formula  symmetry  system  method  remark  result
Sn3S5Se  P3m1  -2.25% equibiaxial strain in (0001)  PBE+D3(BJ)  -  elastic strain energy 11.10 meV per atom; ⟨σ∥⟩ (tension positive) -3.516 GPa
Ga4N3P  P3m1  -1.5% equibiaxial strain in (10-10)  GFN1-xTB (tight binding)  -  elastic strain energy 3.607 meV per atom; ⟨σ∥⟩ (tension positive) -2.508 GPa
α-cristobalite germanium dioxide  P41212  [110] axis strained uniaxially by +1%  LAK  doubtful: the cell may not be fully relaxed  elastic strain energy -1.032 meV per atom; uniaxial normal stress (compression negative) 0.621 GPa
Sb2SeTe2  -  2D slab, both in-plane lattice constants changed by -3%  PBE+D3  -  elastic strain energy 15.22 meV per atom; mean in-plane stress (σxx + σyy)/2 (negative in compression) -2.791 N/m
GaAl3PSbAs2  Amm2  +3.6% biaxial strain in the (001) plane  GFN1-xTB (tight binding)  -  elastic strain energy 11.88 meV per atom; ⟨σ∥⟩ (tension positive) 2.110 GPa
KCdSb  P4/nmm  -2% equibiaxial strain in (001)  LDA  -  elastic strain energy 4.838 meV per atom; ⟨σ∥⟩ (tension positive) -1.273 GPa
Cu3Ni  I4/mmm  [100] axis strained uniaxially by -2%  PET-MAD-S 1.6 (machine-learned potential)  -  elastic strain energy 1.192 meV per atom; uniaxial normal stress (compression negative) -1.666 GPa
wurtzite copper(I) chloride  -  +1.5% equibiaxial strain in (0001)  LDA  -  elastic strain energy 1.897 meV per atom; ⟨σ∥⟩ (tension positive) 1.098 GPa
TiSiC2  R3m  [11-20] axis strained uniaxially by -0.8%  MACE-MPA-0 (machine-learned potential)  -  elastic strain energy 0.381 meV per atom; uniaxial normal stress (compression negative) -1.343 GPa
In2GeSiO7  Cm  +3.6% biaxial strain in (001), no Poisson relaxation  GGA-PBE  -  elastic strain energy 27.20 meV per atom; ⟨σ∥⟩ (tension positive) 9.142 GPa
ordered Hf0.5Zr0.5O2  P21  +3.6% equibiaxial strain in (010)  GGA-PBEsol  -  elastic strain energy 25.43 meV per atom; ⟨σ∥⟩ (tension positive) 10.51 GPa
NaScMn4As4  C2/m  -1% equibiaxial strain in (010)  MACE-MPA-0 (machine-learned potential)  -  elastic strain energy 1.010 meV per atom; ⟨σ∥⟩ (tension positive) -1.006 GPa